Simulation summary

r2SCAN+DMFT on the frontier bands at 600 K, paramagnetic gives molybdenum sesquioxide (R-3c) a long-lived μ_loc (DMFT, frontier bands) of 2.8 μ_B.